When Cs3AsO4 (cesium orthoarsenate) (#173) (using the Tl3AsO4 cell parameters) is calculated with r2SCAN meta-GGA, the calculated minimum vertical band gap is 3.632 eV.
We ran HSE06 hybrid DFT on Al4CO4 (aluminum tetraoxycarbide) (#36) (-2% uniaxial deformation along [010]) and found that its calculated minimum vertical band gap is 5.344 eV.
When ZnAl2S4 (zinc thioaluminate) (#111) is calculated with DFT-LDA, the calculated minimum vertical band gap is 2.795 eV.
When CaGaGeH (P3m1) (on the lattice of CaAlGeH) is calculated with PBE0, the calculated minimum vertical band gap is 2.216 eV.